Calculated properties

Within rev-vdW-DF2, solid Hg(C12H28NP2Se2)2 (C12H28NP2Se2 has SMILES CC(C)P(=[Se])(N=P([Se-])(C(C)C)C(C)C)C(C)C) (P-1 phase, molecular solid, 2 formula units in each primitive cell) (remark: this method missed its lab check on differences between like compounds; this functional's sublimation energies depend on the pseudopotentials) is found to have a static-lattice sublimation energy of 221.8 kJ/mol, a Δ_subH at 298 K (approximated by static Δ_subE − 2RT) of 216.8 kJ/mol, an E_coh (relative to isolated molecules at the in-crystal geometry) of 228.9 kJ/mol and a single-molecule energy change on optimisation in vacuo from the solid-state geometry of -7.2 kJ/mol. Within PBE0-D4//rev-vdW-DF2, the sublimation Nb2(OiPr)8(OMe)2(s) → Nb2(OiPr)8(OMe)2(g) (molecular crystal, space group P-1, 1 formula unit per primitive cell, hypothetical packing copied from the Ta analogue) (remark: the same calculation in rev-vdW-DF2 missed its lab check on differences between like compounds) is found to have a static-lattice sublimation energy of 120.7 kJ/mol, a sublimation enthalpy ΔH_sub at 298 K of 118.4 kJ/mol and a dispersion component (D4) of the static energy of sublimation of 147.5 kJ/mol. Within rev-vdW-DF2, the sublimation 1/3 Ag3(C8H10F3N2)3(s) → AgC8F3H10N2(g) (C8H10F3N2 has SMILES CC(C)(C)c1cc(C(F)(F)F)[n-]n1) (molecular crystal, SG P21/c, 4 f.u./primitive cell, disordered structure treated as ordered) (remark: this method missed its lab check on differences between like compounds; this functional's sublimation energies depend on the pseudopotentials) is found to have a static-lattice sublimation energy of 273.8 kJ/mol and a Δ_subH at 298 K (approximated by static Δ_subE − 2RT) of 268.9 kJ/mol. solid Bi(C3H5O)3 (C3H5O has SMILES C=CC[O-]) (molecules joined by long bonds, space group P-1, 8 formula units per primitive cell, an ordered model of a disordered crystal) was studied in r2SCAN+rVV10//rev-vdW-DF2 (remark: the same calculation in rev-vdW-DF2 missed its lab check on differences between like compounds), where its static-lattice sublimation energy equals 176.4 kJ/mol and its Δ_subH at 298 K (approximated by static Δ_subE − 2RT) equals 171.5 kJ/mol. Within PBE0-D4//rev-vdW-DF2, the sublimation Al2(hmds)2(Me)2(NH2)2(s) → Al2(hmds)2(Me)2(NH2)2(g) (molecular solid, P21/c, 2 f.u. per primitive cell, assumed isostructural with the gallium analogue) (remark: the same calculation in rev-vdW-DF2 missed its lab check on differences between like compounds) is found to have a static-lattice sublimation energy of 136.5 kJ/mol, a sublimation enthalpy ΔH_sub at 298 K of 132.1 kJ/mol and a dispersion component (D4) of the static energy of sublimation of 153.5 kJ/mol. Within rev-vdW-DF2, solid Sm(hfac)3(C3H4N2)2 (C3H4N2 has SMILES c1cn[nH]c1) (P21/c phase, molecular solid, 4 formula units in each primitive cell) (remark: this method missed its lab check on differences between like compounds; this functional's sublimation energies depend on the pseudopotentials) is found to have a static-lattice sublimation energy of 148.2 kJ/mol, a Δ_subH at 298 K (approximated by static Δ_subE − 2RT) of 143.2 kJ/mol, an E_coh (relative to isolated molecules at the in-crystal geometry) of 165.4 kJ/mol and a single-molecule energy change on optimisation in vacuo from the solid-state geometry of -17.2 kJ/mol. the sublimation Hf2(C7H17N2O)2(OiPr)6(s) → Hf2(C7H17N2O)2(OiPr)6(g) (C7H17N2O has SMILES CN(C)CC([O-])CN(C)C) (molecular lattice, sp. gr. C2/c, primitive-cell Z = 4, hypothetical packing borrowed from the Zr congener, ordered version of a disordered structure) was studied in rev-vdW-DF2 (remark: this method missed its lab check on differences between like compounds; this functional's sublimation energies depend on the pseudopotentials), where its static-lattice sublimation energy equals 188.8 kJ/mol, its Δ_subH at 298 K (approximated by static Δ_subE − 2RT) equals 183.8 kJ/mol, its E_coh (relative to isolated molecules at the in-crystal geometry) equals 195.7 kJ/mol and its single-molecule energy change on optimisation in vacuo from the solid-state geometry equals -7.0 kJ/mol. Within r2SCAN-D4//rev-vdW-DF2, the Os3(CO)10H2 crystal (P-1 phase, molecular solid, 2 formula units in each primitive cell) (remark: the same calculation in rev-vdW-DF2 missed its lab check on differences between like compounds) is found to have a static-lattice sublimation energy of 107.1 kJ/mol, a sublimation enthalpy ΔH_sub at 298 K of 102.1 kJ/mol and a dispersion component (D4) of the static energy of sublimation of 71.4 kJ/mol. solid Zr(C11H19O2)4 (C11H19O2 has SMILES CC(C)C(=O)C=C([O-])CC(C)(C)C) (molecular solid, C2/c, 2 f.u. per primitive cell, assumed isostructural with the hafnium analogue) was studied in r2SCAN-D4//rev-vdW-DF2 (remark: the same calculation in rev-vdW-DF2 missed its lab check on differences between like compounds), where its static-lattice sublimation energy equals 170.0 kJ/mol, its sublimation enthalpy ΔH_sub at 298 K equals 168.0 kJ/mol and its dispersion component (D4) of the static energy of sublimation equals 131.8 kJ/mol. Within r2SCAN-D4//rev-vdW-DF2, solid Y(hfac)3(C4H6N2)2 (C4H6N2 has SMILES Cn1ccnc1) (molecular lattice, sp. gr. C2/c, primitive-cell Z = 2, hypothetical packing borrowed from the Dy congener, ordered version of a disordered structure) (remark: the same calculation in rev-vdW-DF2 missed its lab check on differences between like compounds) is found to have a static-lattice sublimation energy of 161.8 kJ/mol, a sublimation enthalpy ΔH_sub at 298 K of 154.5 kJ/mol and a dispersion component (D4) of the static energy of sublimation of 93.0 kJ/mol. Within r2SCAN+rVV10//rev-vdW-DF2, solid C8H18S2Te (SMILES CC(C)(C)S[Te]SC(C)(C)C) (molecular crystal, space group C2/c, 2 formula units per primitive cell) (remark: the same calculation in rev-vdW-DF2 missed its lab check on differences between like compounds) is found to have a static-lattice sublimation energy of 103.7 kJ/mol and a sublimation enthalpy ΔH_sub at 298 K of 99.2 kJ/mol. Within PBE0-D4//rev-vdW-DF2, solid Cu(C14H20O2)2 (C14H20O2 has SMILES CC(C)(C)C1=CC=C(C(C)(C)C)C(=O)C1=O) (P21/c phase, molecular solid, 2 formula units in each primitive cell) (remark: the same calculation in rev-vdW-DF2 missed its lab check on differences between like compounds) is found to have a static-lattice sublimation energy of 144.8 kJ/mol, a Δ_subH at 298 K (approximated by static Δ_subE − 2RT) of 139.8 kJ/mol and a dispersion component (D4) of the static energy of sublimation of 173.4 kJ/mol.